Computed values

gaseous Si(O)HMe, name: hydrido(methyl)oxosilicon
functional: CCSD(T)//ωB97X-D3(BJ)
remark: not checked against measurements
vertical ionization energy: 10.43 eV
adiabatic electron affinity: 0.52 eV
anion vertical detachment energy: 1.33 eV

(110)-oriented MgF2 surface, ligand transfer F* + SiCl2(CH3)2 → Cl* + SiFCl(CH3)2, which hands Cl to a top Mg atom (originally bonded to 5 F), in-plane supercell area: 1.58 nm2
functional: ωB97M-V//r2SCAN+rVV10
remark: not checked against measurements
adsorption energy before reaction (negative if bound): -1.03 eV
reaction energy (from the separated reactants to the adsorbed products, before desorption): -0.97 eV

isolated neutral V–Cu diatomic system, pair energy minus the sum of the isolated-atom energies, lowest state found
functional: scalar-relativistic CCSD(T)
remark: not checked against measurements
interaction energy (0.6 Å apart): 584.8 eV
interaction energy (0.7 Å apart): 326.0 eV
interaction energy (0.8 Å apart): 193.5 eV
interaction energy (0.9 Å apart): 118.5 eV
interaction energy (1 Å apart): 73.09 eV
interaction energy (1.4 Å apart): 10.51 eV

bare Si(100), with buckled dimers (p(2×2)) versus amorphous Si2N2O with 1.7 NH2, 3.4 OH and 3.4 NH per nm², initial uptake of Si2H6 with no inhibitor, p_precursor = 10 Pa
functional: transition-state theory on r2SCAN+rVV10 (no better than guessing on published processes)
remark: this method missed its lab check on sticking probabilities; first steps on ideal surfaces, not a film's selectivity; one patch of a glass that a learned potential made; the limits are for a further step that takes 1 s or no time; the slab has a lower form; this approach missed its lab check on selectivity
lower limit of log10 of the uptake rate on bare Si over that on Si2N2O (500 °C): 7.2
lower limit of log10 of the uptake rate on bare Si over that on Si2N2O (600 °C): 5.6
upper limit of log10 of the uptake rate on bare Si over that on Si2N2O (500 °C): 8.5
upper limit of log10 of the uptake rate on bare Si over that on Si2N2O (600 °C): 7.4

C in Fd-3m, #227, uniaxial strain εzz, z ⊥ (111), εxx = εyy = εxy = 0
functional: r2SCAN
longitudinal modulus (at small strain): 1240 GPa

AsH3/NiSi(010), clean surface, Pnma setting (b shortest), coverage 0.89 per nm², reacted: split into AsH (on Ni and Si) and 2 × H (on Si), 2 As-H bonds opened
functional: RPBE
remark: not checked against measurements; the thin slab distorts; the surface is metastable, as it has a lower form; other products may be lower
reactive adsorption energy from the gas (negative if exothermic): -1.85 eV

m-HfO2, interstitial Ru, charge 0, atom: Ru with 4 O at 2.08 to 2.11 Å and 3 Hf at 2.46 to 2.84 Å, part of the defect
functional: PBEsol ΔSCF on r2SCAN geometries
remark: such values missed their lab check, which had only other elements
core-level Ru 3d binding-energy shift (relative to Ru on Hf's site at charge -2): -0.59 eV

adsorbed NH2 on the (111) surface of copper, periodic surface cell of 0.9 square nanometres
functional: rev-vdW-DF2
work function (1.1 per nm²): 4.60 eV
mean Bader charge per adsorbate (1.1 per nm²): -0.40 e
work function (4.4 per nm²): 3.81 eV
mean Bader charge per adsorbate (4.4 per nm²): -0.44 e
work function (6.7 per nm²): 3.51 eV
mean Bader charge per adsorbate (6.7 per nm²): -0.45 e

the reaction Ru(C2H5)Cp(CO)2* + O* → Ru(cyclo[CCHCHCHCH])(C2H5)(CO)2* + OH* on Ru(0001) precovered with 5.0 O per nm², 1.59 nm² cell
functional: harmonic transition-state theory on RPBE//rev-vdW-DF2
remark: may be too fast, as any rise to the separated fragments isn't counted
log10 of the forward rate constant in s⁻¹ (200 °C, per site at unit coverages): 2.6
log10 of the forward rate constant in s⁻¹ (300 °C, per site at unit coverages): 4.3
log10 of the forward rate constant in s⁻¹ (400 °C, per site at unit coverages): 5.5

amorphous multicomponent oxide with In, Ga and Zn cations in a mole ratio of 1:3:6, O atom (bonded to 2 Ga; 3.35 Å from the defect) at interstitial H (charge -1; as H on metal; nearest metals Ga at 1.6 Å, In at 2.4 Å, Zn at 2.9 Å, Ga at 2.9 Å and Ga at 3.0 Å)
functional: LAK on r2SCAN geometries
remark: such values missed their lab check; a learned potential made the glass; usually not the lowest form at this charge; the sign means little, as η is near 1
quadrupole coupling C_Q of ¹⁷O: 4.77 MHz

bare Mo(110), reaction [C4H7O]* + Hf(NMe2)4 → NMe2* + [C4H7O]Hf(NMe2)3* (Hf(NMe2)4 = tetrakis(dimethylamido)hafnium) at a full inhibitor layer of butanal (bound by butanal → C4H7O* + ½ H2; 5.9 per nm²), less one molecule per cell,, 1.54 nm² cell, gas at 10 Pa
functional: transition-state theory on optB88-vdW//r2SCAN+rVV10
remark: not checked against measurements; from a constrained structure, not a true saddle; with estimated vibrations
log10 of the rate constant of the reaction from the adsorbed state in s⁻¹ (250 °C): -30.2

clean β-Si3N4(0001) surface, band of the C-H stretch of CH2 bonded to C and N (the 3rd highest in wavenumber of 3 such; one mode per cell) at the reacting site after the step Hf(NEtMe)4 → Hf(NEtMe)3* + NEtMe*, slab model with a cell area of 1.5 nm²
functional: PBEsol
remark: not checked against measurements; the product may have lower forms
infrared intensity (per cell, field normal to the surface): 5.5 km/mol

atomic H adsorbed on Al-terminated θ-CuAl2(001) precovered with 2.2 acac per nm², 1.83 nm² cell, acac: acetylacetonate
functional: rev-vdW-DF2
remark: the layer has a lower arrangement that the search missed
net Bader charge on the adsorbate: -0.82 e
work function change on adsorption: -0.02 eV
highest harmonic wavenumber of the adsorbate: 1801 cm-1

the gas-phase ligand exchange SiH2Cl2 + BH3 → SiH3Cl + BH2Cl
functional: transition-state theory with Eckart tunneling on PW6B95-D3(BJ)//ωB97X-D3(BJ)
remark: not checked against measurements
log10 of the rate constant in cm³ molecule⁻¹ s⁻¹ (100 °C, high-pressure limit): -18.0
log10 of the rate constant in cm³ molecule⁻¹ s⁻¹ (200 °C, high-pressure limit): -17.0
log10 of the rate constant in cm³ molecule⁻¹ s⁻¹ (300 °C, high-pressure limit): -16.3
log10 of the rate constant in cm³ molecule⁻¹ s⁻¹ (400 °C, high-pressure limit): -15.8

diamond cubic Si, Zn at a substitutional site paired with interstitial F, charge 0, Cs symmetry, local vibrational mode: the only one, mainly a stretch of Si-F
functional: RPBE at r2SCAN's lattice
harmonic wavenumber (64-site cell, one k-point): 707 cm-1

Ir in Fm-3m, free-standing 1.22 nm diameter [111] nanowire, 55 atoms per repeat, 300 K, current along the wire
functional: r2SCAN
remark: not checked against measurements
ballistic conductance (Fermi level shifted by -0.2 eV): 12.4 G₀
ballistic conductance (Fermi level shifted by -0.1 eV): 9.42 G₀
ballistic conductance (Fermi level shifted by +0.1 eV): 7.67 G₀
ballistic conductance (Fermi level shifted by +0.2 eV): 8.91 G₀

amorphous indium gallium oxide with an atomic In:Ga ratio of 2:1, O atom (neighbours Ga at 1.86 Å (which has 4 O), In at 2.14 Å (5 O), In at 2.24 Å (7 O), In at 2.26 Å (4 O); 2.97 Å from the defect) at an O vacancy (charge +1; the missing O was bonded to 2 In and 1 Ga; nearest metals In at 1.8 Å, In at 2.1 Å, Ga at 2.6 Å, Ga at 3.2 Å and Ga at 3.4 Å)
functional: r2SCAN
remark: not checked against measurements; a learned potential made the glass; this form is never the stable one in HSE06
isotropic ¹⁷O hyperfine coupling: -44.4 MHz
principal ¹⁷O hyperfine value (smallest in size): -37.1 MHz
principal ¹⁷O hyperfine value (middle in size): -37.3 MHz
principal ¹⁷O hyperfine value (largest in size): -58.9 MHz

amorphous SiC:H with a hydrogen content of 42 at.% (simulation cell Si40C44H60), reaction Si-H + H2 → Si-H + H2 of one molecule with one Si-H bond, at one 1.49 Å bond picked for a low transition state, with the attacked Si bonded to 1 H and 3 C, and the leaving H to 1 Si, in the product
functional: r2SCAN+rVV10
remark: the glass is a bond-switching model
distance from the attacked Si to the molecule's attacking H: 1.49 Å

the reaction CHCHCHC(CH)CHC* → CCHCHC(CH)CHC* + H* on Rh(111)
functional: r2SCAN+rVV10//rev-vdW-DF2
remark: the same calculation in rev-vdW-DF2 missed its lab check; the slab's lower magnetic state isn't used
activation barrier from the adsorbed reactant: 0.41 eV

RuAl in Pm-3m, free-standing 0.75 nm thick (100) film, 5 atomic layers, both faces Al-terminated, with 5.6 H atoms/nm² adsorbed in an ordered layer on the top face, 300 K, current along [011]
functional: r2SCAN
remark: not checked against measurements
ballistic conductance per width (Fermi level shifted by -0.2 eV): 6.74 G₀/nm
ballistic conductance per width (Fermi level shifted by -0.1 eV): 5.93 G₀/nm
ballistic conductance per width (Fermi level shifted by +0.1 eV): 4.80 G₀/nm
ballistic conductance per width (Fermi level shifted by +0.2 eV): 4.61 G₀/nm

rutile-type TiO2 with 1 substitutional Pb on the Ti sublattice and 1 vacancy on the O sublattice per 12-formula-unit cell, zero-stress geometry in Pm, lowest-energy atomic arrangement found, directions of the perfect rutile cell, taking a ≤ b
functional: LDA
remark: not checked against measurements; the rutile cell is partly reconstructed; the rutile cell can't hold a distortion that may lower it
lattice constant a: 4.603 Å
lattice constant b: 4.603 Å
lattice constant c: 2.928 Å
volume per formula unit: 31.00 Å³
largest deviation of a cell angle from 90°: 1.6 degrees

amorphous multicomponent oxide with In, Ga and Zn cations in a mole ratio of 1:1:2, Zn atom (bonded to 4 O; 3.35 Å from the defect) at interstitial H (charge +1; as a hydroxyl; nearest metals Zn at 2.5 Å, Zn at 2.6 Å, In at 2.8 Å, Zn at 2.8 Å and Zn at 2.9 Å)
functional: r2SCAN
remark: not checked against measurements; a learned potential made the glass; without the cell's charged background, about 0.2 eV higher per unit of positive charge; with the core hole its sign may differ
initial-state Zn 1s binding-energy shift (relative to its element's mean in the defect-free film): 0.06 eV
initial-state Zn 1s binding-energy shift (relative to the same atom without the defect): -0.03 eV

TiN(111), with a full layer of O in the places of the next N, and H on one O in three, carrying the product of O-H* + MoO2Cl2 → O-MoO2Cl* + HCl, reaction MoO2Cl* + H2 → MoHOCl(OH)*, 0.93 nm² periodic slab model
functional: r2SCAN+rVV10
remark: not checked against measurements; a structure isn't fully relaxed; the reference surface relaxed to a lower form; the surface rearranged as it relaxed
transition-state energy (relative to the separated reactants): 1.16 eV
reaction energy (from the separated reactants to the adsorbed products): 0.04 eV

(001)-oriented polar orthorhombic Hf0.5Zr0.5O2 (space group Pca2_1) between short-circuited (110)-oriented tungsten electrodes, t = 8 cation layers, ordered alloy, bcc W strained to film, monodomain, abrupt interfaces, P = 0 for cubic fluorite, +1/2 F per outermost cation at top interface, P down (away from top)
functional: RPBE on r2SCAN+rVV10 geometries
remark: not checked against measurements
out-of-plane electric field in the film (negative if it opposes the polarization): 2.4 MV/cm